Computed values

carborundum (space group P6̄m2)
functional: PET-OMat-S (machine-learned potential)
total energy with respect to the P3m1 structure: 776.1 meV atom⁻¹